* PtCu4Zn4 (space group I4/mmm, #139): r²SCAN interband contribution to ε2 at 3 eV 9.5, interband contribution to ε2 at 5 eV 6.5
* Y3Rh4P4 (space group Immm): r²SCAN interband contribution to ε2 at 3 eV 14, interband contribution to ε2 at 5 eV 8.8
* La2MoC2 (space group Pnma): r²SCAN interband contribution to ε2 at 3 eV 11, interband contribution to ε2 at 5 eV 7.5
* LaSiF (space group Cmcm, #63): r²SCAN interband contribution to ε2 at 3 eV 8.8, interband contribution to ε2 at 5 eV 6.4
* TaPd2Ag (space group P4/mmm): r²SCAN interband contribution to ε2 at 3 eV 14, interband contribution to ε2 at 5 eV 7.6
* HgSnPo (space group P4/nmm, #129): r2SCAN+rVV10 interband contribution to ε2 at 3 eV 18, interband contribution to ε2 at 5 eV 5.1
* PtGeBi (space group P2_13, #198): r²SCAN interband contribution to ε2 at 3 eV 15, interband contribution to ε2 at 5 eV 6.8
* C8H7Cl4N2O2 (space group P2_1/m, #11): r2SCAN+rVV10 interband contribution to ε2 at 3 eV 3.3, interband contribution to ε2 at 5 eV 1.7